compound  symmetry  theory  result
IrMnTiZr  No. 216  r2SCAN meta-GGA  4d-projected electron count per Zr site in the occupied bands 3.2; normalized first moment of the occupied Zr 4d projected density of states about E_F -3.11 eV; 3d-projected electron count per Ti site in the occupied bands 2.8; normalized first moment of the occupied Ti 3d projected density of states about E_F -2.49 eV; 3d-projected electron count per Mn site in the occupied bands 6.0; normalized first moment of the occupied Mn 3d projected density of states about E_F -1.50 eV
AcBiRb2Se4  No. 10  r2SCAN+rVV10  5f-projected electron count per Ac site in the occupied bands 0.5; centre of gravity of the occupied Ac 5f states with respect to the top of the valence band -2.26 eV; 4p-projected electron count per Se site in the occupied bands 4.8; centre of gravity of the occupied Se 4p states with respect to the top of the valence band -1.10 eV
Mn2Ni9Ta  No. 123  r2SCAN meta-GGA  5d-projected electron count per Ta site in the occupied bands 4.1; normalized first moment of the occupied Ta 5d projected density of states about E_F -3.68 eV; 3d-projected electron count per Mn site in the occupied bands 5.7; normalized first moment of the occupied Mn 3d projected density of states about E_F -2.66 eV; 3d-projected electron count per Ni site in the occupied bands 8.8; normalized first moment of the occupied Ni 3d projected density of states about E_F -2.24 eV
AlGa3Ir4  No. 123  r2SCAN meta-GGA  3p-projected electron count per Al site in the occupied bands 2.1; normalized first moment of the occupied Al 3p projected density of states about E_F -5.76 eV
C4H16In2N2S7Sb2  No. 15  r2SCAN+rVV10  5p-projected electron count per In site in the occupied bands 1.4; centre of gravity of the occupied In 5p states with respect to the top of the valence band -4.43 eV; 5s-projected electron count per Sb site in the occupied bands 1.8; centre of gravity of the occupied Sb 5s states with respect to the top of the valence band -7.71 eV; 5p-projected electron count per Sb site in the occupied bands 2.3; centre of gravity of the occupied Sb 5p states with respect to the top of the valence band -2.85 eV
Hf4RuZn3  No. 123  r2SCAN meta-GGA  5d-projected electron count per Hf site in the occupied bands 3.4; normalized first moment of the occupied Hf 5d projected density of states about E_F -2.33 eV; 4d-projected electron count per Ru site in the occupied bands 7.3; normalized first moment of the occupied Ru 4d projected density of states about E_F -3.08 eV; 3d-projected electron count per Zn site in the occupied bands 9.9; normalized first moment of the occupied Zn 3d projected density of states about E_F -7.52 eV
K2Na2Nb2Nd4O13  No. 15  r2SCAN meta-GGA  2p-projected electron count per O site in the occupied bands 4.9; centre of gravity of the occupied O 2p states with respect to the top of the valence band -1.69 eV
C3H15Cl3MnNO3P  No. 4  r2SCAN+rVV10  2p-projected electron count per N site in the occupied bands 3.7; centre of gravity of the occupied N 2p states with respect to the top of the valence band -9.04 eV; 1s-projected electron count per H site in the occupied bands 0.5; centre of gravity of the occupied H 1s states with respect to the top of the valence band -6.83 eV; 3d-projected electron count per Mn site in the occupied bands 5.2; centre of gravity of the occupied Mn 3d states with respect to the top of the valence band -1.63 eV
AcNaSr2Te4  No. 10  r2SCAN+rVV10  6d-projected electron count per Ac site in the occupied bands 1.9; 5f-projected electron count per Ac site in the occupied bands 0.5; centre of gravity of the occupied Ac 5f states with respect to the top of the valence band -2.08 eV; 5s-projected electron count per Te site in the occupied bands 1.8; centre of gravity of the occupied Te 5s states with respect to the top of the valence band -9.77 eV; 5p-projected electron count per Te site in the occupied bands 5.1
KSbB2O6  Cc  r2SCAN meta-GGA  3p-projected electron count per K site in the occupied bands 6.0; centre of gravity of the occupied K 3p states with respect to the top of the valence band -10.95 eV; 5s-projected electron count per Sb site in the occupied bands 0.7; centre of gravity of the occupied Sb 5s states with respect to the top of the valence band -8.71 eV; 5p-projected electron count per Sb site in the occupied bands 1.1; centre of gravity of the occupied Sb 5p states with respect to the top of the valence band -5.33 eV
Ca2Pt2Si3  No. 63  r2SCAN meta-GGA  5d-projected electron count per Pt site in the occupied bands 9.1; normalized first moment of the occupied Pt 5d projected density of states about E_F -3.73 eV; 3p-projected electron count per Si site in the occupied bands 3.2; normalized first moment of the occupied Si 3p projected density of states about E_F -3.43 eV
BiSb3Te2Y6  No. 12  r2SCAN+rVV10  4d-projected electron count per Y site in the occupied bands 2.1; 6s-projected electron count per Bi site in the occupied bands 1.6; normalized first moment of the occupied Bi 6s projected density of states about E_F -11.36 eV; 6p-projected electron count per Bi site in the occupied bands 3.9; normalized first moment of the occupied Bi 6p projected density of states about E_F -2.72 eV; 5s-projected electron count per Sb site in the occupied bands 1.5
Y5SbSe4  Immm  r2SCAN+rVV10  4d-projected electron count per Y site in the occupied bands 2.2; 5s-projected electron count per Sb site in the occupied bands 1.4; normalized first moment of the occupied Sb 5s projected density of states about E_F -10.25 eV; 5p-projected electron count per Sb site in the occupied bands 3.9; normalized first moment of the occupied Sb 5p projected density of states about E_F -3.22 eV; 4p-projected electron count per Se site in the occupied bands 4.6
V6Cr2Al  C2/m  r2SCAN meta-GGA  3d-projected electron count per V site in the occupied bands 4.0; normalized first moment of the occupied V 3d projected density of states about E_F -1.51 eV; 3d-projected electron count per Cr site in the occupied bands 5.2; normalized first moment of the occupied Cr 3d projected density of states about E_F -1.77 eV; 3p-projected electron count per Al site in the occupied bands 2.6; normalized first moment of the occupied Al 3p projected density of states about E_F -2.86 eV
RbHgClF2  P4/mmm  r2SCAN meta-GGA  2p-projected electron count per F site in the occupied bands 5.7; centre of gravity of the occupied F 2p states with respect to the top of the valence band -2.59 eV
CuEuNdS3  No. 62  r2SCAN meta-GGA  3p-projected electron count per S site in the occupied bands 4.7; centre of gravity of the occupied S 3p states with respect to the top of the valence band -4.15 eV